Computed values

Formula	Space group	Case	Functional	Result
Co5 Cu1 Ta6	Immm	-	DFT (r2SCAN)	net magnetization 0.77 μ_B/atom
tetragonal scheelite bismuth vanadate	I4_1/a	-0.8% equibiaxial strain in (001)	hybrid DFT (HSE06)	calculated minimum direct band gap 3.482 eV; harmonic mean of the directional hole effective masses 1.132 mₑ; strain energy per atom 1.202 meV atom⁻¹; ⟨σ∥⟩ (tension positive) -1.925 GPa